Simulation summary

crystal & system & functional & remark & core-level F 1s binding energy (from the vacuum level of the adsorbate-free surface, calibrated to one measured line) [eV] \\
\hline
fluorinated m-HfO2(001) with 7.6 bridging F/nm² & F atom (bonded to N; one of 3 alike) of intact adsorbed NF3, at a coverage of 0.95/nm² & r2SCAN ΔSCF on r2SCAN+rVV10 geometries & its lab check passed, but had no case like this; one of several forms of this termination; the surface is metastable, as it has a lower form; at best metastable, as a reacted form is lower; less sure, as electrons probably drifted into a level that the hole pulls down & 694.27 \\
NH2/H-terminated Si(100)-(2×1) (one of each per dimer, all NH2 on the same side of the dimer row) & F atom (in F4S, which has no bond to the surface; bonded to S; accepting an H bond from N; one of 2 alike) of reacted SF6 (split into F4S (with no bond to the surface) and 2 × F (on Si)), at a coverage of 0.85/nm² & HSE06 ΔSCF on r2SCAN+rVV10 geometries & its lab check passed, but had no case like this; other products may be lower & 690.30 \\